Calculated properties

## a-InGaZnO4 with 6.9 surface OH sites per nm², band of the O-H stretch of OH bonded to Ga and In (one mode per cell) at the reacting site before the step O-H* + WF6 → O-WF5* + HF, 1.2 nm² surface cell
r2SCAN+rVV10 results
remark: not checked against measurements; one small patch, and a learned potential made the glass
infrared intensity (per cell, field normal to the surface): 14 km/mol

## clean h-La2O3(0001) surface, band of the antisymmetric C-H stretch of CH3 bonded to Si (the lower in wavenumber of 2 such; 5 modes per cell) at the reacting site after the step SiMe3(NMe2) → SiMe3* + NMe2*, 1.2 nm² surface cell
PBEsol results
remark: not checked against measurements; the product may have lower forms
infrared intensity (per cell, field normal to the surface): 5.9 km/mol

## β-Si3N4(0001) (NH2: 6.0 nm⁻², NH: 6.0 nm⁻²), band of the symmetric N-H stretch of weakly hydrogen-bonded NH2 bonded to Si (one mode per cell) at the reacting site after the step N-H* + Hf(NMe2)4 → N-Hf(NMe2)3* + HNMe2, 1.5 nm² surface cell
PBEsol results
remark: not checked against measurements; the product may have lower forms
infrared intensity (per cell, field normal to the surface): 7.1 km/mol

## α-cristobalite SiO2(101) with 4.9 single silanols per nm², band of the O-C stretch of CH3 bonded to O (the higher in wavenumber of 2 such; one mode per cell) at the reacting site after the step O-Hf(OMe)3* → O-HfH(OMe)2* + H2C=O (earlier: Hf(OMe)4 monomer binds at O-H and loses OMe as MeOH), 1.6 nm² cell
rev-vdW-DF2 results
remark: not checked against measurements; the product may have lower forms
infrared intensity (per cell, field normal to the surface): 0.1 km/mol

## Ru(0001)-(2×2)-O (hcp hollow, 1/4 ML), band of the symmetric In-C stretch of CH3 bonded to In (one mode per cell) at the reacting site after the step InMe3 → InMe2* + Me*, 1.0 nm² surface cell
rev-vdW-DF2 results
remark: not checked against measurements; the product may have lower forms
infrared intensity (per cell, field normal to the surface): 3.2 km/mol

## bare Ir(111), band of the skeletal bend at N bonded to two C and two Ir (mixed with the skeletal bend at Ir bonded to 9 Ir and N; the 3rd highest in wavenumber of 3 such; one mode per cell) at the reacting site after the step Ti(NMe2)4 → Ti(NMe2)3* + NMe2*, 1.0 nm² cell
rev-vdW-DF2 results
remark: not checked against measurements; the product may have lower forms
infrared intensity (per cell, field normal to the surface): 0.0 km/mol

## (001)-oriented silicon (2×1 surface, bare apart from the active site), band of the bend of SiH bonded to Ge and two Si (2 modes per cell) at the reacting site after the step SiH2* → SiH* + H* (bridging neighbouring atoms of two dimers in one row (Ge and Ge)), 2.4 nm² surface cell
r2SCAN+rVV10 results
remark: not checked against measurements; the product may have lower forms
infrared intensity (per cell, field normal to the surface): 0.0 km/mol

## bare wurtzite ZnO(10-10), band of the Mo-O stretch of O bonded to Mo and Zn (one mode per cell) at the reacting site after the step MoO2Cl2 → MoO2Cl* + Cl*, 1.3 nm² cell
PBEsol results
remark: not checked against measurements; the product may have lower forms
infrared intensity (per cell, field normal to the surface): 1.3 km/mol

## hydroxylated m-HfO2(-111) (2.3 terminal OH and 2.3 μ-OH per nm²), band of the bend of OH bonded to Hf (one mode per cell) at the reacting site before the step O-H* + SiCl4 → O-SiCl3* + HCl, 1.3 nm² surface cell
PBEsol results
remark: not checked against measurements
infrared intensity (per cell, field normal to the surface): 16 km/mol

## hydroxylated (0001) surface of α-Al2O3 at a bridging OH coverage of 15.3 nm⁻², band of the Al-O stretch of OH bonded to two Al (2 modes per cell) at the reacting site after the step O-SiMe3* + ZnEt2 → O-ZnEt* + SiMe3Et (earlier: SiMe3(NMe2) binds at O-H and loses NMe2 as HNMe2), 1.4 nm² surface cell
r2SCAN+rVV10 results
remark: not checked against measurements; the product may have lower forms; less sure, as it couples to atoms that were held
infrared intensity (per cell, field normal to the surface): 36 km/mol

## pristine Mo(110), band of the skeletal bend at C bonded to two C, Mo and N (mixed with the skeletal bend at CH bonded to two C and two Mo; the 2nd highest in wavenumber of 3 such; one mode per cell) at the reacting site after the step aniline → NHPh* + H* (aniline dissociates at a bond to H), 1.1 nm² surface cell
PBEsol results
remark: not checked against measurements; the product may have lower forms
infrared intensity (per cell, field normal to the surface): 0.9 km/mol

## clean Si0.5Ge0.5(001)-2×1, band of the Si-H stretch of SiH bonded to two Ge and Si (one mode per cell) at the reacting site after the step SiH2Cl2(g) → SiHCl2* + H* (at the two atoms of one dimer (bare Si and bare Si)), 2.5 nm² surface cell
PBEsol results
remark: not checked against measurements; the product may have lower forms
infrared intensity (per cell, field normal to the surface): 7.9 km/mol

## AlN(10-10) slab with a single H adsorbed on every top-layer N and a single OH on every top-layer Al, band of the N-H stretch of weakly hydrogen-bonded NH bonded to three Al (the higher in wavenumber of 2 such; one mode per cell) at the reacting site after the step O-H* + MoO2Cl2 → O-MoO2Cl* + HCl, 0.9 nm² surface cell
rev-vdW-DF2 results
remark: not checked against measurements; the product may have lower forms
infrared intensity (per cell, field normal to the surface): 37 km/mol